Simulation summary

Q: What does r²SCAN give for ZrNb3Si2 (space group Fmm2, No. 42)?
A: The d_max from Nb to its first coordination shell is 3.382 Å.